| Crystal | Space group | Case | Method | Remark | Result |
|---|---|---|---|---|---|
| Ga2AlSb3 | I-4m2 | +3.6% uniaxial strain along [100] | GGA-PBEsol | - | energy difference ΔE with respect to the unstrained lattice 8.511 meV/atom; uniaxial stress (tension positive) 2.612 GPa |
| 3R-copper indium oxide | - | +1.5% uniaxial deformation along [11-20], cell otherwise fixed | AM05 | - | energy difference ΔE with respect to the unstrained lattice 1.511 meV/atom; uniaxial stress (tension positive) 2.512 GPa |
| skippenite (Bi2Se2Te) | - | +1.5% biaxial strain parallel to (0001), zero out-of-plane strain | SCAN+rVV10 | - | energy difference ΔE with respect to the unstrained lattice 4.012 meV/atom; mean in-plane stress σ_∥ (positive = tensile) 1.450 GPa |
| K3NaMoWO8 | P3m1 | +0.5% uniaxial strain along [11-20] | r²SCAN | - | energy difference ΔE with respect to the unstrained lattice 0.061 meV/atom; uniaxial stress (tension positive) 0.234 GPa |
| blue gold (In2Au) | - | uniaxial strain ε = +1.6% along [111] | r2SCAN+SOC | doubtful | energy difference ΔE with respect to the unstrained lattice 0.360 meV/atom |
| CoHfGe2 | P4/nmm, tetragonal | +4.5% biaxial strain parallel to (110), zero out-of-plane strain | HSE | - | energy difference ΔE with respect to the unstrained lattice 62.13 meV/atom; mean in-plane stress σ_∥ (positive = tensile) 12.76 GPa |
| Sn3TeSe8 | R-3m, rhombohedral | +0.75% shear, axes [11-20] and [0001] | HSE06+D3(BJ) | - | energy difference ΔE with respect to the unstrained lattice 0.056 meV/atom; shear stress 0.096 GPa |
| thortveitite-type scandium pyrogermanate | - | -1.5% isotropic strain within the (100) plane | r²SCAN | - | energy difference ΔE with respect to the unstrained lattice 3.529 meV/atom; mean in-plane stress σ_∥ (positive = tensile) -3.034 GPa |
| wurtzite-derived Mg2SbN3 | Cmc21 | -2.4% uniaxial strain along [001], other dimensions held | PET-OMat-S (machine-learned potential) | - | energy difference ΔE with respect to the unstrained lattice 4.557 meV/atom; uniaxial stress (tension positive) -4.343 GPa |
| α-quartz silicon dioxide | P3_221, trigonal | uniaxial strain ε = +1% along [0001] | GAM | - | energy difference ΔE with respect to the unstrained lattice 0.215 meV/atom; uniaxial stress (tension positive) 1.022 GPa |
| BiFrBr6 | R-3, rhombohedral | +2.25% biaxial strain parallel to (11-20), zero out-of-plane strain | PET-MAD-S 1.6 (machine-learned potential) | - | energy difference ΔE with respect to the unstrained lattice 2.780 meV/atom; mean in-plane stress σ_∥ (positive = tensile) 0.676 GPa |
| SnHf2Se6 | P-3m1, trigonal | +1.5% isotropic strain within the (0001) plane | r2SCAN+D3(BJ) | - | energy difference ΔE with respect to the unstrained lattice 5.016 meV/atom; mean in-plane stress σ_∥ (positive = tensile) 2.037 GPa |
| GeBi4Te7 | P-3m1, trigonal | -2% isotropic strain within the (0001) plane | GFN1-xTB (tight binding) | - | energy difference ΔE with respect to the unstrained lattice 3.702 meV/atom; mean in-plane stress σ_∥ (positive = tensile) -1.060 GPa |
| zirconium(IV) sulfide (ZrS2) | R-3m, rhombohedral | -2% isotropic strain within the (0001) plane | MACE-MPA-0+D3(BJ) (machine-learned potential) | - | energy difference ΔE with respect to the unstrained lattice 10.13 meV/atom; mean in-plane stress σ_∥ (positive = tensile) -3.724 GPa |
| La2Br4ICl | Amm2, orthorhombic | +1.2% shear, axes [010] and [100] | GGA-PBEsol | - | energy difference ΔE with respect to the unstrained lattice 0.283 meV/atom; shear stress 0.235 GPa |
| MoMgN2 | P6_3/mmc, hexagonal | +2% isotropic strain within the (0001) plane | SevenNet-0+D3(BJ) (machine-learned potential) | - | energy difference ΔE with respect to the unstrained lattice 13.16 meV/atom; mean in-plane stress σ_∥ (positive = tensile) 10.33 GPa |